formula, symmetry, case, method, result
orthorhombic GdIS, No. 59, "atomically thin sheet, 2 layers thick", HSE06+D3(BJ), IP 7.2 eV
rhombohedral MoTa7, No. 166, "neutral tantalum antisite on the molybdenum site (TaMo), supercell size: 32 atoms", HSE06, DOS within ~0.4 eV of EF 0.926 states/eV per atom
tetragonal CrMo4Ta3, No. 123, -, HSE06, calculated bandgap energy 0.0 eV
triclinic KCl3 (potassium trichloride), No. 2, "tellurium substitutional on chlorine (TeCl) (4-fold site), 1/24 substitution", PBEsol, calculated largest spacing between adjacent energy levels near the Fermi level 1.012 eV; calculated electronic gap between occupied and empty levels 0.364 eV
orthorhombic Cr2Fe6Mn3Mo, No. 71, -, PET-OMat-S (machine-learned potential), ΔHf 0.1 eV per atom
KNaSr2Cl6, R3, "Rb substituting for K, 1 in 4", r2SCAN, "cell length a 7.452 Å; unit cell dimension c 19.61 Å; doped-site bond distance d_avg, averaged over the 6 nearest neighbours 3.250 Å; ΔV_atom/V_atom 0.881 %"
Nb2GaC MAX phase, P63/mmc, "Au substituting for Nb, 6.25% Au", r2SCAN, DOS within ~0.4 eV of EF 0.394 states/eV per atom
tetragonal Fe2HfMg4Rh8Zr, No. 139, -, PBEsol, density 9.160 g/cm3; mean NN distance 2.655 Å; cell length a 6.167 Å; unit cell dimension c 12.41 Å; average bond length from Zr to its 8 closest atoms 2.721 Å; average bond length from Hf to its 8 closest atoms 2.713 Å